{"compound": "Mo-doped SnO2 (P42/mnm, 3.12% of Sn sites substituted, 8.6×10²⁰ cm⁻³)", "system": "periodic array of neutral dopants, at the undoped r2SCAN lattice, site symmetry mmm", "method": "r2SCAN", "remark": "not checked against measurements", "mean Mo nearest-neighbour bond length [Å]": 2.031, "d_min(Mo–NN) [Å]": 2.005, "largest distance from Mo to a nearest neighbor [Å]": 2.044, "off-site displacement of the molybdenum atom [Å]": 0.00, "net magnetisation per impurity atom [μB]": 1.93, "average first-nearest-neighbor (1NN) distance at the host site prior to substitution [Å]": 2.064}